Crystal & Case & Functional & Remark & Result \\
\hline
a-InGaZnO₄ (cooling rate 270 K/ps) & O atom (bonded to 3 In at 2.07 to 2.10 Å), undefected host, quenched structure no. 5 & HSE06 on r2SCAN geometries & such values missed their lab check; a learned potential made the glass & NQCC C_Q for ¹⁷O 5.06 MHz \\
In-Zn-O in the amorphous phase (In:Zn at. ratio 1:1) & O atom (bonded to 2 In and 2 Zn; 2.83 Å from the defect) at an O vacancy holding two H (charge +2; as one H on metal and a hydroxyl; the missing O was bonded to 2 In and 1 Zn; nearest metals Zn at 1.9 Å, In at 2.0 Å, In at 2.3 Å, In at 3.2 Å and In at 3.4 Å) & r2SCAN & such values missed their lab check; a learned potential made the glass & NQCC C_Q for ¹⁷O 3.01 MHz; asymmetry parameter of the nuclear quadrupole interaction 0.56 \\
amorphous oxide with a metal composition of In:Ga:Zn = 2:2:1 & O atom (bonded to 3 In; 2.03 Å from the defect) at interstitial H (charge +1; as a hydroxyl; nearest metals Zn at 2.4 Å, Zn at 2.6 Å, In at 2.7 Å, In at 2.7 Å and In at 2.8 Å) & HSE06 on r2SCAN geometries & such values missed their lab check; a learned potential made the glass & NQCC C_Q for ¹⁷O 3.40 MHz \\
amorphous oxide with a metal composition of In:Ga:Zn = 1:1:4 & O atom (of a hydroxyl; neighbours Zn at 1.98 Å (which has 5 O), Zn at 1.99 Å (4 O); H at 0.973 Å; 0.97 Å from the defect) at interstitial H (charge -1; as a hydroxyl; nearest metals Zn at 2.2 Å, Zn at 2.4 Å, Zn at 2.4 Å, Ga at 2.6 Å and In at 2.9 Å) & r2SCAN & such values missed their lab check; a learned potential made the glass; it may ionize in a larger cell; metals trap two of the electrons, and in HSE06 such forms are almost never as stable as charge +1 & NQCC C_Q for ¹⁷O -5.63 MHz; asymmetry parameter of the nuclear quadrupole interaction 0.75 \\
amorphous oxide with a metal composition of In:Ga:Zn = 2:1:1 & O atom (bonded to 2 In and 1 Zn; 3.13 Å from the defect) at an O vacancy holding one H (charge +1; as H on metal; the missing O was bonded to 3 In and 1 Zn; nearest metals Zn at 1.9 Å, In at 2.1 Å, In at 2.5 Å, In at 2.6 Å and Zn at 3.5 Å) & r2SCAN & such values missed their lab check; a learned potential made the glass & NQCC C_Q for ¹⁷O 6.52 MHz; asymmetry parameter of the nuclear quadrupole interaction 0.25 \\
amorphous oxide with a metal composition of In:Ga:Zn = 4:2:3 & O atom (bonded to 1 In and 2 Ga at 1.92 to 2.17 Å), undefected host, quenched structure no. 5 & r2SCAN & such values missed their lab check; a learned potential made the glass & NQCC C_Q for ¹⁷O 3.94 MHz; asymmetry parameter of the nuclear quadrupole interaction 0.34 \\
In-Zn-O in the amorphous phase (In:Zn at. ratio 1:3) & O atom (bonded to 1 In and 3 Zn; 3.36 Å from the defect) at an O vacancy (charge +2; the missing O was bonded to 4 Zn; nearest metals Zn at 2.4 Å, Zn at 2.5 Å, Zn at 2.6 Å, Zn at 2.6 Å and Zn at 3.3 Å) & HSE06 on r2SCAN geometries & such values missed their lab check; a learned potential made the glass; includes a lasting rearrangement of the glass & NQCC C_Q for ¹⁷O 1.72 MHz \\
amorphous oxide with a metal composition of In:Ga:Zn = 3:1:1 & O atom (bonded to 2 Ga and 1 Zn at 1.80 to 1.95 Å), undefected host, quenched structure no. 2 & r2SCAN with semicore states & such values missed their lab check; a learned potential made the glass & NQCC C_Q for ¹⁷O 4.81 MHz \\
amorphous oxide with a metal composition of In:Ga:Zn = 1:4:1 & O atom (bonded to 3 Ga at 1.84 to 1.98 Å), undefected host, quenched structure no. 1 & r2SCAN with semicore states & such values missed their lab check; a learned potential made the glass & NQCC C_Q for ¹⁷O 6.18 MHz \\
amorphous oxide with a metal composition of In:Ga:Zn = 1:3:6 & O atom (bonded to 4 Zn; 3.85 Å from the defect) at interstitial H (charge +1; as a hydroxyl; nearest metals Ga at 2.3 Å, Zn at 2.5 Å, In at 2.6 Å, In at 2.9 Å and Ga at 2.9 Å) & HSE06 on r2SCAN geometries & such values missed their lab check; a learned potential made the glass & NQCC C_Q for ¹⁷O -1.55 MHz \\